{"formula": "adsorbate-free W (110) facet", "case": "surface W atom (bonded to H and 10 W, and to B of the adsorbate; level with the adsorbate-free surface's top heavy atom; one of 3 alike) beside the adsorbed product of the step BH3 → BH2* + H*, surface concentration Γ = 0.88 nm⁻²", "xc": "r²SCAN+rVV10", "remark": "the product may have lower forms", "internuclear distance of the tungsten-hydrogen bond [Å]": 2.12, "d_min(W–W) [Å]": 2.71, "upper end of the W–W bond-length range [Å]": 3.22, "length of the W-B bond to the adsorbed species [Å]": 2.16}